First-principles data

1. monoclinic silver permanganate(010) surface in P21/c, d_slab = 4.2 Å: GW (G0W0@PBE) calculated band gap 3.47 eV
2. NaSrRu2O6 in Pmc21: PBEsol density of states within about 0.4 eV of the Fermi energy 0.649 states/eV per atom, maximum atom-resolved spin moment 0.728 μ_B
3. Ca3Ga2O6 in I4/mmm, N substituting for O (2-fold site), 8.33% N: TM net spin magnetic moment per cell 1 μ_B, maximum atom-resolved spin moment 0.537 μ_B
4. orthorhombic In3PAs2 in Imm2: PET-MAD-S 1.6 (machine-learned potential) (remark: without LO-TO splitting) highest-frequency Γ mode without LO–TO splitting 305 cm⁻¹
5. cubic Co3Si (cobalt silicide) in Pm-3m: PBEsol volume per atom 10.1 Å^3/atom
6. Ti2InN MAX phase, Rh_In center, 1 out of 8: r2SCAN lattice parameter along the a axis 3.061 Å, c lattice constant 13.89 Å, avg. dopant–NN distance (12 neighbors) 2.978 Å, lattice volume change on a per-atom basis -1.531 %
7. hexagonal lithium arsenide(0001) surface in P63/mmc, d_slab = 15.6 Å: HSE06 calculated band gap 1.50 eV
8. rhombohedral V5Ga2C3 (vanadium gallium carbide) in R-3m, Va_V^0 center (site 3 of 3), 40-atom cell, chemical potentials of the pure elements: PBEsol defect formation energy 3.23 eV